With DFT (PBEsol), we obtain for In substituting for Zn (site 1 of 2) in ZnTe (space group Pmmn) (1 in 12) (remark: doubtful) a cell spin magnetic moment of 0.219 μ_B and a maximum spin magnetic moment on a single atom of 0.041 μ_B.
Calculations on a La_Y center in YNi3Si2 (yttrium nickel silicide) (space group P6_3/mmc) (with 25% lanthanum) with DFT (r2SCAN) yield a DOS near E_F (about ±0.4 eV) of 0.556 states/eV per atom.
With HISS, we obtain for the (100) facet of SrTe3 (strontium telluride) (space group P-42_1m) (thickness t = 15.5 Å) (remark: doubtful: it includes the strain energy of another functional's geometry) a surface formation energy of 0.11 J/m^2.
With vdW-DF2, we obtain for the (11-20) facet of BeCd2ZnS4 (beryllium cadmium zinc sulfide) (space group R3m) (thickness t = 5.8 Å) (remark: doubtful: it includes the strain energy of another functional's geometry) a surface formation energy of 0.32 J/m^2.